Computed values

When the reaction NH3(g) → NH2* + H* (dissociative adsorption) at the two atoms of one dimer (bare Si and bare Si) on clean Si(001)-2×1 (2.36 nm² cell) is calculated with r2SCAN+rVV10 (remark: not checked against measurements), the ΔE<sub>ads</sub> before reaction (negative if bound) is -1.66 eV and the reaction energy relative to the separated reactants is -2.37 eV. When the electron-impact fragmentation of NH<sub>2</sub>Br gas into the cation NH<sub>2</sub>⁺ and the atomic anion Br⁻ is calculated with B2GP-PLYP-D3(BJ)//ωB97X-D3(BJ) (remark: not checked against measurements), the 0 K thermochemical threshold energy is 9.88 eV. When a single Ir adatom on Cu(111) under 3% of biaxial compression is calculated with transition-state theory on PBEsol with r2SCAN+rVV10's prefactor (remark: not checked against measurements), the k<sub>hop</sub> per path along the easiest direction (T = 25 °C) is 3e+10 s⁻¹ and the k<sub>hop</sub> per path along the easiest direction (T = 100 °C) is 6.9e+10 s⁻¹. We ran ωB97X-D3(BJ) on the pre-reaction complex of the gas-phase ligand exchange CuI + Si<sub>2</sub>H<sub>6</sub> → CuH + SiH<sub>3</sub>SiH<sub>2</sub>I (singlet) and found that its r_Cu–I (bond cleaved in the reaction) is 2.38 Å, its MBO of the Cu–I bond that breaks in the reaction is 1.06, its r_Si–H (bond cleaved in the reaction) is 1.57 Å, its MBO of the Si–H bond that breaks in the reaction is 0.57, its r_Cu–H (bond formed during the reaction) is 1.63 Å and its Cu-H Mayer bond order (bond formed by the reaction) is 0.36. We ran r2SCAN-D4//ωB97X-D3(BJ) on gaseous Si(nPr)F3 (name: trifluoro(propyl)silane) (remark: not checked against measurements; the ion is at best metastable) and found that its negative-ion vertical detachment energy is 1.67 eV. We ran DD-PBE0 on HSE06 geometries on C on La's site in hexagonal La2O3 (space group P-3m1) (charge +3, spin 1, about C1 symmetry) (remark: a lower, rearranged state exists; not fully relaxed) and found that its total spin population on the C atoms is 0.00 electrons, its total spin population on the La atoms is 0.00 electrons and its total spin population on the O atoms is 2.00 electrons. We ran r2SCAN on HSE06 geometries on a Ru-on-Hf substitution in monoclinic hafnia (space group P2<sub>1</sub>/c) (charge 0, spin 1, about C1 symmetry, nucleus: O with 1 Ru at 1.98 Å and 2 Hf at 2.12 to 2.17 Å, 1.98 Å from the atom with the most spin) and found that its C<sub>Q</sub>(¹⁷O) is -4.59 MHz and its Voronoi spin population of the atom is 0.108 electrons. When NiAs-type vanadium phosphide (space group P6<sub>3</sub>/mmc) is calculated with r2SCAN+rVV10//rev-vdW-DF2 (remark: not checked against measurements), the ΔG<sub>f</sub>(200 °C) in the harmonic approximation, relative to solid V and black P is -0.868 eV per atom, the ΔG<sub>f</sub>(300 °C) in the harmonic approximation, relative to solid V and black P is -0.860 eV per atom and the ΔG<sub>f</sub>(400 °C) in the harmonic approximation, relative to solid V and black P is -0.851 eV per atom.